{"formula": "a-InGaZnO (In:Ga:Zn = 1:3:2)", "case": "Ga atom (neighbours O at 1.83, 1.85, 1.86 and 1.92 Å; nearest metal Zn at 3.08 Å; 4.72 Å from the defect) at an O vacancy (charge +1; the missing O was bonded to 2 In and 1 Ga; nearest metals In at 1.6 Å, In at 2.3 Å, Ga at 2.8 Å, Zn at 3.3 Å and Ga at 3.4 Å)", "xc": "LAK on r2SCAN geometries", "remark": "not checked against measurements; a learned potential made the glass; the isotropic part lacks core polarization; this form is never the stable one in HSE06", "isotropic ⁶⁹Ga hyperfine coupling [MHz]": 40.8, "principal ⁶⁹Ga hyperfine value (smallest in size) [MHz]": 38.7, "principal ⁶⁹Ga hyperfine value (middle in size) [MHz]": 38.8, "principal ⁶⁹Ga hyperfine value (largest in size) [MHz]": 44.7}
{"formula": "baddeleyite-type HfO2", "case": "palladium interstitial", "xc": "r2SCAN with HSE06 band edges", "remark": "a lower state may be missing; less sure for a partly filled d or f shell; a charge may not be stable; the host's gap may be too narrow", "transition level above valence band (+2/+1) [eV]": 2.95, "transition level below conduction band (+2/+1) [eV]": 2.73, "transition level above valence band (+1/0) [eV]": 3.05, "transition level below conduction band (+1/0) [eV]": 2.63}
{"formula": "amorphous Si3N4 surface with 4.3 NH2 nm⁻² and 4.3 NH nm⁻²", "case": "reaction N-[C3H7Cl2Si]* + HfCp(NMe2)3 → N-Hf(C5H5)(NMe2)2* + [C3H7Cl2Si]NMe2 (HfCp(NMe2)3 = (cyclopentadienyl)tris(dimethylamido)hafnium) at a full inhibitor layer of trichloro(propyl)silane (bound by Si(nPr)Cl3 + H* → SiC3H7Cl2* + HCl; 2.6 per nm²), 1.16 nm² supercell, gas pressure 10 Pa", "xc": "transition-state theory on ωB97M-V//r2SCAN+rVV10", "remark": "not checked against measurements; from a constrained structure, not a true saddle; its edge-sharing tetrahedra may be unusually reactive; one patch of a glass that a learned potential made; the slab has a lower form; with estimated vibrations", "log10 of the rate constant of the reaction from the adsorbed state in s⁻¹ (250 °C)": -56.5}
{"formula": "clean (0001) surface of ruthenium", "case": "C atom (bonded to 3 H and C; one of 2 alike) of intact adsorbed iPrOH, 0.99 nm⁻² coverage", "xc": "r2SCAN+rVV10", "shortest bond length C-H [Å]": 1.09, "longest bond length C-H [Å]": 1.10, "bond length C-C [Å]": 1.50, "height above the adsorbate-free surface's top heavy atom [Å]": 3.4}
{"formula": "(-201)-oriented freestanding β-Ga2O3 (C2/m) film 6 cation layers thick", "case": "planes indexed in a 12.2 Å × 3.0 Å × 5.8 Å cell, no surface passivation, after in-plane cell relaxation, using pre-relaxation areas", "xc": "PBEsol on r2SCAN+rVV10 geometries", "remark": "not checked against measurements", "surface energy (mean of both faces) [J/m²]": 0.89, "energy relative to the bulk β (C2/m) phase [meV per cation]": 207.5, "magnitude of the difference between its faces' vacuum levels [eV]": 0.00}
{"formula": "perovskite (SrTiO3)_8 cell with Gd occupying 2 of the Sr positions and 1 more left vacant", "case": "lowest arrangement found, stress-free, space group Pmm2, pseudocubic axes a ≤ b ≤ c, single domain at 0 K and fixed strain", "xc": "r2SCAN+rVV10 with PBEsol's Born charges and ε∞", "remark": "this method missed its lab check; the cell is polar, so this may be a frozen ferroelectric's response; omits the quantum motion that keeps real SrTiO3 non-polar", "permittivity between fields of ±1 MV/cm (along b)": 86.7, "polarization induced by 1 MV/cm (along b) [μC/cm²]": 7.59, "energy density stored at 1 MV/cm (along b) [J/cm³]": 3.72}
{"formula": "ZrO2 (T phase, P42/nmc symmetry)", "case": "in-plane lattice fixed to the polar phase's (111) plane at +2% biaxial strain, most stable orientation of this phase", "xc": "r2SCAN+rVV10", "effective coordination number of Zr": 6.3, "mean bond length of Zr [Å]": 2.149, "effective coordination number of O": 3.2, "mean bond length of O [Å]": 2.148}
{"formula": "free pair of neutral phosphorus and tantalum atoms", "case": "lowest electronic state found, relative to the separated-atom limit", "xc": "scalar-relativistic MP2", "remark": "not checked against measurements; lacks spin-orbit coupling, which matters here", "interaction energy (1.8 Å apart) [eV]": -2.395, "interaction energy (2 Å apart) [eV]": -4.584}
{"formula": "CoSi2", "case": "loosely packed step along the [11-2] direction on the (111) facet, fluorite-type, no reconstruction, one-trilayer-high step from the (375) vicinal surface, 9.4 Å wide terraces with full Si-Co-Si termination, edge termination ranked third in stability by PBEsol at the midpoint of the chemical potential range, minimum coordination number 4 (on Co), Si-deficient by 1 atom per period with respect to the crystal and its terraces", "xc": "DFT (PBEsol)", "lowering of the step energy by relaxation (per period) [meV]": 165, "number of missing neighbours per period (within 2.76 Å, beyond the terraces')": 4, "step period [Å]": 6.51, "step height [Å]": 3.07}
{"formula": "an isolated pair of neutral S and Se atoms", "case": "lowest electronic state found, relative to the separate atoms", "xc": "scalar-relativistic LDA", "remark": "not checked against measurements", "interaction energy (1.8 Å apart) [eV]": -4.296, "interaction energy (2 Å apart) [eV]": -5.309}
{"formula": "reaction CFBrI(g) → CFBr(g) + I(g)", "xc": "PBE0-D3(BJ)//ωB97X-D3(BJ)", "remark": "not checked against measurements", "bond dissociation energy at 0 K [eV]": 1.56}
{"formula": "gaseous AsF2Cl", "case": "name: chlorodifluoroarsine", "xc": "ωB97M-V//ωB97X-D3(BJ)", "change in the cation's energy on relaxing from the neutral's geometry [eV]": -0.36}